According to RPBE + defect scattering theory, a missing Sc atom in cubic Al₃Sc (Pm3̄m) (remark: not checked against measurements) has a residual resistivity in the dilute limit of 12.7 μΩ cm per at.%. At the r2SCAN+rVV10 level, a free-standing (001) film of 6 cation layers cut from polar orthorhombic (Pca21) HfO2 (polar axis c, at -1.5% biaxial strain, bare, faces named by its polarization as cut) (remark: not checked against measurements; the film left that phase as it relaxed, and what it became depends on the search) shows a mean cation Bader charge in cation layer 1 (counted from the polarization's positive face) of 2.58 e, a mean cation Bader charge in cation layer 2 (counted from the polarization's positive face) of 2.65 e, a mean cation Bader charge in cation layer 3 (counted from the polarization's positive face) of 2.65 e, a mean cation Bader charge in cation layer 4 (counted from the polarization's positive face) of 2.65 e, a mean cation Bader charge in cation layer 5 (counted from the polarization's positive face) of 2.65 e and a mean cation Bader charge in cation layer 6 (counted from the polarization's positive face) of 2.58 e.